DFT results

With SevenNet-l3i5 (machine-learned potential), we obtain for Rb₂LiCrI₆ [P-3m1] a formation enthalpy of -1.13 eV per atom.
With WC, we obtain for Ge₆S₃Se₂Te [Cm] (remark: doubtful: it includes the strain energy of another functional's geometry) a formation enthalpy of -0.27 eV per atom.
Calculations on CaZn7O8 [P3m1] with DFT-LDA (remark: doubtful: it includes the strain energy of another functional's geometry) yield a formation enthalpy of -1.85 eV per atom.
With DFT (PBEsol), we obtain for Hf₄SnS₈Te₂ [P3m1] (remark: doubtful: it includes the strain energy of another functional's geometry) a formation enthalpy of -1.25 eV per atom.
With DFT (PBEsol), we obtain for Ga₂SiSe [Aem2] a formation enthalpy of -0.19 eV per atom.
Calculations on Si₄Ge₇C₅ [Pm] with vdW-DF-C09 (remark: doubtful: it includes the strain energy of another functional's geometry) yield a formation enthalpy of 0.55 eV per atom.
Calculations on VMnIrRh [Pmmm] with PET-OMat-S (machine-learned potential) yield a formation enthalpy of -0.38 eV per atom.
Calculations on ordered RhPdSb₀.₅As₀.₅ [P4mm] with r2SCAN meta-GGA yield a formation enthalpy of -0.47 eV per atom.
Calculations on ordered MoS₁.₅Te₀.₂₅Se₀.₂₅ [Pm] with r²SCAN+rVV10 (remark: doubtful: it includes the strain energy of another functional's geometry) yield a formation enthalpy of -0.90 eV per atom.
Calculations on TaCo4Al5 [P4/mmm] with DFT-LDA (remark: doubtful: it includes the strain energy of another functional's geometry) yield a formation enthalpy of -0.59 eV per atom.
Calculations on ordered Hf₀.₅Zr₀.₅CoCuZn [P-4m2] with DFT (PBEsol) yield a formation enthalpy of -0.19 eV per atom.
With r2SCAN meta-GGA, we obtain for Li₃ScBi₂ [P-3m1] a formation enthalpy of -0.72 eV per atom.